First-principles data

PBEsol gives Ru substituting for Ge in ilmenite-type MgGeO3 (R-3) (1 in 8) a ΔE_sub of 3.22 eV.

r2SCAN+rVV10 gives the Ag_Au defect in orthorhombic ScAuSnS2Se (Cmcm, no. 63) (1/6 substitution) a ΔE_sub of -0.07 eV.

PBEsol predicts that Cd substituting for Rh in VRh (P4/mmm) (1 in 16) has a ΔE_sub of 1.49 eV.

PBEsol gives Al substituting for In in Ti4AuInC2 (P-6m2) (1 in 4) a ΔE_sub of -0.04 eV.